Ir7Pd2 [P-62m, no. 189] by PET-OMat-S (machine-learned potential) → shear modulus (Hill average) 64.46 GPa, Young's modulus (Hill average) 179.9 GPa, elastic constant C11 377.4 GPa, elastic constant C12 302.8 GPa, elastic constant C13 171.7 GPa, elastic constant C33 526.4 GPa
BaSrScFeO6 [F-43m] by MACE-MPA-0 (machine-learned potential) → shear modulus (Hill average) 62.25 GPa, Young's modulus (Hill average) 158.7 GPa, elastic constant C11 194.0 GPa, elastic constant C12 78.69 GPa, elastic constant C44 65.51 GPa, Poisson's ratio (Hill average) 0.274
Ag2ZnGeTe4 [I-42m, no. 121] by PET-OMAD-S (machine-learned potential) → shear modulus (Hill average) 16.99 GPa, Young's modulus (Hill average) 45.51 GPa, elastic constant C11 61.58 GPa, elastic constant C12 38.50 GPa, elastic constant C13 40.92 GPa, elastic constant C33 62.43 GPa
Ba2CaSeO6 [Fm-3m] by r²SCAN → shear modulus (Hill average) 75.33 GPa, Young's modulus (Hill average) 187.9 GPa, elastic constant C11 232.6 GPa, elastic constant C12 69.79 GPa, elastic constant C44 71.54 GPa
zinc blende ZnPo by LDA → shear modulus (Hill average) 17.03 GPa, Young's modulus (Hill average) 45.50 GPa, elastic constant C11 60.62 GPa, elastic constant C12 39.12 GPa, elastic constant C44 23.17 GPa, Poisson's ratio (Hill average) 0.336
Y2Pt6Al [C2/m] by PET-OMat-S (machine-learned potential) → shear modulus (Hill average) 54.67 GPa, Young's modulus (Hill average) 146.5 GPa, Poisson's ratio (Hill average) 0.340, longitudinal speed of sound in a polycrystal 4.031 km/s, transverse speed of sound in a polycrystal 1.984 km/s, elastic Debye temperature 251.8 K
TiIr2 [I41/amd, no. 141] by SevenNet-l3i5 (machine-learned potential) → shear modulus (Hill average) 86.62 GPa, Young's modulus (Hill average) 233.7 GPa, elastic constant C11 356.4 GPa, elastic constant C12 224.8 GPa, elastic constant C13 215.9 GPa, elastic constant C33 304.1 GPa
WCrIr6 [P4/mmm] by MACE-MPA-0 (machine-learned potential) → shear modulus (Hill average) 234.4 GPa, Young's modulus (Hill average) 575.8 GPa, elastic constant C11 689.8 GPa, elastic constant C12 150.8 GPa, elastic constant C13 221.5 GPa, elastic constant C33 612.2 GPa
Ag2BiTlSe4 [C2/m] by PET-OMat-S (machine-learned potential) → shear modulus (Hill average) 15.75 GPa, Young's modulus (Hill average) 43.13 GPa, Poisson's ratio (Hill average) 0.369, longitudinal speed of sound in a polycrystal 3.083 km/s, transverse speed of sound in a polycrystal 1.404 km/s, elastic Debye temperature 162.1 K
Al2B2P3As [P3m1, no. 156] by GGA-PBEsol → shear modulus (Hill average) 53.86 GPa, Young's modulus (Hill average) 137.3 GPa, elastic constant C11 166.2 GPa, elastic constant C12 61.13 GPa, elastic constant C13 47.14 GPa, elastic constant C33 292.9 GPa
La2AsBi [Imma, no. 74] by PET-OMAD-S (machine-learned potential) → shear modulus (Hill average) 14.50 GPa, Young's modulus (Hill average) 39.76 GPa, highest zone-centre vibration of the computed cell 138.4 cm⁻¹, energy relative to the R-3m order 31.44 meV/atom, Poisson's ratio (Hill average) 0.371, longitudinal speed of sound in a polycrystal 3.132 km/s
Zr3Pt4As4 [I-42m], on the lattice of Zr3Pt4Sb4 by r²SCAN → shear modulus (Hill average) 33.31 GPa, Young's modulus (Hill average) 86.10 GPa, elastic constant C11 100.7 GPa, elastic constant C12 55.29 GPa, elastic constant C13 52.04 GPa
Au2CuIn2 [C2/m, no. 12] by PET-OMat-S (machine-learned potential) (remark: doubtful: it relaxed to a cell whose proportions differ from the given one's by over 8%) → shear modulus (Hill average) 10.56 GPa, Young's modulus (Hill average) 30.00 GPa, Poisson's ratio (Hill average) 0.421, longitudinal speed of sound in a polycrystal 2.568 km/s, transverse speed of sound in a polycrystal 0.950 km/s, elastic Debye temperature 119.3 K
LaY2O4I [P4/mmm, no. 123] by BEEF-vdW → shear modulus (Hill average) 17.35 GPa, Young's modulus (Hill average) 47.31 GPa, elastic constant C11 159.4 GPa, elastic constant C12 55.14 GPa, elastic constant C13 18.84 GPa
Ti2Ta2Ru2Co3Ni3 [P1] by MACE-MPA-0 (machine-learned potential) → shear modulus (Hill average) 75.81 GPa, Young's modulus (Hill average) 203.3 GPa, Poisson's ratio (Hill average) 0.341, longitudinal speed of sound in a polycrystal 5.482 km/s, transverse speed of sound in a polycrystal 2.692 km/s, elastic Debye temperature 379.0 K
LiSr2CuO4 [P4/mmm, no. 123], constrained to the LiSr2AgO4 lattice by GGA-PBEsol → shear modulus (Hill average) 41.14 GPa, Young's modulus (Hill average) 105.0 GPa, elastic constant C11 207.5 GPa, elastic constant C12 15.02 GPa, elastic constant C13 24.29 GPa, elastic constant C33 162.1 GPa